DFT results

Crystal & Space group & System & Method & Remark & Specific surface energy [J m⁻²] \\
\hline
perovskite SrIrO3 & Pnma & (100) surface, 5.6 Å film & r2SCAN+SOC & doubtful: it includes the strain energy of another functional's geometry & 1.2 \\
YbAuIn$_{2}$ & Cmcm, orthorhombic & (001) surface plane, 3.8 Å film & MS-PBEl & doubtful: it includes the strain energy of another functional's geometry & 1.0 \\
ordered Cd$_{0.8}$Zn$_{0.2}$S$_{0.8}$Se$_{0.2}$ & Imm2, orthorhombic & (010) surface plane, 4.1 Å film & PBEsol & - & 0.3 \\
SnO$_{2}$ & Pnma, orthorhombic & (100) surface plane, 9.2 Å film & r2SCAN+D3(BJ) & doubtful: it includes the strain energy of another functional's geometry & 1.1 \\